formula & case & theory & remark & result \\
\hline
gaseous ScCl2(NCO)⁺ & doublet, cation of: dichloro(isocyanato)scandium & ωB97X-D3(BJ) & - & zero-point vibrational energy 0.385 eV; lowest vibrational frequency in the harmonic approximation 25 cm⁻¹; highest harmonic vibrational frequency 1983 cm⁻¹ \\
gaseous Ni(PF3) & name: (trifluorophosphine)nickel & ωB97X-D3(BJ) & - & zero-point vibrational energy 0.286 eV; lowest vibrational frequency in the harmonic approximation 183 cm⁻¹; highest harmonic vibrational frequency 899 cm⁻¹ \\
gaseous AlH2(NEtMe2)⁻ & singlet, anion of: (ethyldimethylamine)dihydridoaluminium & ωB97X-D3(BJ) & - & zero-point vibrational energy 4.406 eV \\
gaseous InMe(CF3) & name: methyl(trifluoromethyl)indium & ωB97X-D3(BJ) & - & zero-point vibrational energy 1.303 eV \\
gaseous MoCl4(OMe)⁻ & triplet, anion of: tetrachloro(methoxo)molybdenum & ωB97X-D3(BJ) & - & zero-point vibrational energy 1.289 eV \\
gaseous InHMeCl & name: chlorohydrido(methyl)indium & ωB97X-D3(BJ) & - & zero-point vibrational energy 1.170 eV; lowest vibrational frequency in the harmonic approximation 29 cm⁻¹; highest harmonic vibrational frequency 3177 cm⁻¹ \\
gaseous Ag(PMe3)⁺ & singlet, cation of: (trimethylphosphine)silver & ωB97X-D3(BJ) & - & zero-point vibrational energy 3.145 eV \\
gaseous SnH3Ph⁻ & doublet, anion of: trihydrido(phenyl)tin & ωB97X-D3(BJ) & the ion is at best metastable & zero-point vibrational energy 2.899 eV \\
gaseous SiH2(OH)⁻ & singlet, anion of: dihydrido(hydroxo)silicon & ωB97X-D3(BJ) & - & zero-point vibrational energy 0.743 eV; lowest vibrational frequency in the harmonic approximation 332 cm⁻¹; highest harmonic vibrational frequency 3898 cm⁻¹ \\
gaseous Sb(vinyl)⁺ & doublet, cation of: vinylantimony & ωB97X-D3(BJ) & - & zero-point vibrational energy 1.126 eV; lowest vibrational frequency in the harmonic approximation 250 cm⁻¹; highest harmonic vibrational frequency 3240 cm⁻¹ \\
gaseous SiMeF3 & name: trifluoro(methyl)silane & ωB97X-D3(BJ) & - & zero-point vibrational energy 1.267 eV; lowest vibrational frequency in the harmonic approximation 154 cm⁻¹; highest harmonic vibrational frequency 3162 cm⁻¹ \\
gaseous Zn(O2CH)2⁺ & doublet, rearranged, cation of: bis(formato)zinc & ωB97X-D3(BJ) & - & zero-point vibrational energy 1.247 eV \\
gaseous NbCl4(SMe)⁺ & doublet, cation of: tetrachloro(methanethiolato)niobium & ωB97X-D3(BJ) & - & zero-point vibrational energy 1.210 eV \\
gaseous RuCpH(CO)2⁻ & doublet, anion of: dicarbonyl(cyclopentadienyl)hydridoruthenium & ωB97X-D3(BJ) & the ion is at best metastable & zero-point vibrational energy 2.937 eV \\
gaseous ScCl3(PH3)⁻ & doublet, anion of: trichloro(phosphine)scandium & ωB97X-D3(BJ) & - & zero-point vibrational energy 0.809 eV; lowest vibrational frequency in the harmonic approximation 40 cm⁻¹; highest harmonic vibrational frequency 2477 cm⁻¹ \\
gaseous C6F12O⁺ & doublet, cation of: perfluoro(2-methyl-3-pentanone) & ωB97X-D3(BJ) & - & zero-point vibrational energy 2.038 eV \\